1. ligand-exchange pathway from IrHF5 + AlH3 to IrH2F4 + AlH2F in the gas phase: ωB97M-V//ωB97X-D3(BJ) (remark: not checked against measurements; a species has a lower, rearranged form; strong spin-orbit coupling is left out) reaction enthalpy at 298 K -345.8 kJ/mol, Gibbs energy of reaction at 100 °C and 1 bar -352.0 kJ/mol, Gibbs energy of reaction at 200 °C and 1 bar -354.1 kJ/mol, Gibbs energy of reaction at 300 °C and 1 bar -356.1 kJ/mol, Gibbs energy of reaction at 400 °C and 1 bar -358.2 kJ/mol
2. amorphous phase of La2Hf2O7, reaction La-O + HCl → La-Cl + H-O of one molecule with one La-O bond, at a representative 2.55 Å La–O bond, with the attacked La coordinated by 8 O, and the leaving O by 2 Hf and 2 La at 95°, 99° and 129° to that bond: PBE0-D3(BJ) on r²SCAN+rVV10 geometries (remark: a learned potential made the glass) theoretical gap of the cell at Γ (before the molecule comes) 6.05 eV
3. amorphous Ga-Zn-O with Ga:Zn = 5:1, O atom (bonded to 2 Ga and 1 Zn at 1.84 to 1.97 Å), non-defective cell, melt-quench realization 3: r²SCAN with semicore states (remark: such values missed their lab check; a learned potential made the glass) quadrupole coupling C_Q of ¹⁷O 5.70 MHz
4. one H2 molecule on free-standing graphene with a divacancy rebuilt as three pentagons and three heptagons, dissociated and chemisorbed: r²SCAN+rVV10 (remark: one such state, which may not be the lowest) net spin moment 0.00 μB
5. monoclinic HfO2 (P21/c), strontium-copper pair (Sr_{Hf}–Cu_{i}), charge +2, spin 1/2, about C1 symmetry, nucleus: Cu with 4 O at 1.81 to 1.83 Å and 2 Hf at 2.58 to 2.59 Å, part of the defect, 3.7 Å from the atom with the most spin: DD-PBE0 on HSE06 geometries (remark: not checked against measurements) quadrupole coupling eQVzz/h of ⁶³Cu 57.3 MHz
6. fcc Rh Σ5(001) twist GB with Ag solute, substitutional solute on the Rh site, 1.38 atoms nm⁻²: LAK + Landauer transport (remark: the same calculation in r2SCAN missed its lab check on pure metals' clean boundaries; may not be converged) specific resistance added to the clean boundary's 0.043 fΩ m², specific resistance 0.418 fΩ m², mean electron reflection probability 50.1 %, Landauer conductance per area 1.199 ×10¹⁵ S/m²
7. the reaction Mo((CH3)3CN)2Cl2* → Mo((CH3)3CN)2Cl* + Cl* on Mo(110) precovered with 6.8 Cl per nm², 1.75 nm² cell: rev-vdW-DF2 (remark: an earlier saddle may be higher) Mo-Cl distance in the transition state (breaking bond) 3.65 Å, magnitude of the transition state's imaginary frequency (rigid slab) 10 cm-1, net Bader charge on the adsorbate in the transition state -0.96 e, zero-point correction to the forward barrier 0.00 eV
8. a-InGaZnO4 model prepared by cooling at 3 K/ps, O atom (neighbours Ga at 1.90 Å (which has 4 O), Ga at 1.98 Å (5 O), In at 2.20 Å (5 O), In at 2.23 Å (5 O); 2.24 Å from the defect) at an O vacancy (charge +2; the missing O was bonded to 3 In; nearest metals In at 1.9 Å, In at 2.3 Å, In at 2.3 Å, Ga at 3.0 Å and Ga at 3.5 Å), 1 eV line broadening, absolute energy scale set by the measured peak of ZnO: r²SCAN with a full core hole (remark: such values missed their lab check; a learned potential made the glass) onset of the O K-edge absorption (where the cross-section reaches 0.25 Mb) 532.61 eV, centroid of the O K-edge absorption (over 528 to 548 eV) 538.58 eV, peak energy of the O K-edge absorption (1st of 2 peaks) 535.0 eV, peak energy of the O K-edge absorption (2nd of 2 peaks) 538.1 eV
9. the product complex of the gas-phase ligand exchange Rh(C2H5)Cl2 + Zn(C2H5)2 → Rh(C2H5)2Cl + Zn(C2H5)Cl, singlet: ωB97X-D3(BJ) (remark: a ground state's spin is unsure) entropy at 298 K and 1 bar relative to the separated reactants -188.2 J/(mol K)
10. MoCl5 adsorption on chlorinated rutile-phase TiO2(110) (2.6 Cl_t and 2.6 Cl_br per nm²), molecular adsorbate, areal density 0.87 nm⁻²: rev-vdW-DF2//r²SCAN+rVV10 (remark: not checked against measurements; depends on the slab's thickness) adsorption energy (negative if bound) -0.88 eV
11. cubic Y2O3 (Ia-3), substitutional antimony impurity at the yttrium site, charge -3, spin 1/2, on the Y site with 6 O at a mean 2.28 Å, about C2 symmetry, nucleus: Y with 6 O at 2.18 to 2.37 Å, 3.29 Å from the atom with the most spin, mean of 2 alike: DD-PBE0 on HSE06 geometries (remark: this charge is never the stable one; the isotropic part lacks core polarization) isotropic ⁸⁹Y hyperfine coupling a -5.81 MHz, axial ⁸⁹Y hyperfine coupling b (A∥ = a + 2b) -0.73 MHz
12. zb-ZnS(110), bare, etch step CHF3(g) → CHF2 (on 1 S) + F (on 1 Zn) (CHF3 breaking its C-F bond), simulation cell with a 1.22 nm² cross-section parallel to the surface: r²SCAN+rVV10 zero-point correction to the activation barrier (from the adsorbed state) -0.05 eV, zero-point correction to the transition-state energy (relative to the separated reactants) -0.03 eV, zero-point correction to the adsorption energy before reaction 0.02 eV, zero-point correction to the reaction energy (from the separated reactants to the product) -0.02 eV